DFT results

[HSE06 hybrid DFT] Cu3BrI2(100) surface (space group Imm2, No. 44), 6.3-Å-thick slab: computed smallest direct gap = 2.383 eV